Simulation summary

| compound | case | functional | remark | Br 3d5/2 BE (vs. E_vac of the adsorbate-free surface, one-point calibration to experiment) [eV] |
|---|---|---|---|---|
| clean monoclinic HfO2(-111) surface | Br atom (bonded to O of the surface) of reacted Br2 (split into Br (on Hf) and Br (on O)), θ = 0.76 nm⁻² | r2SCAN ΔSCF on r2SCAN+rVV10 geometries | its lab check passed, but had no case like this; other products may be lower; less sure, as electrons probably drifted into a level that the hole pulls down | 75.97 |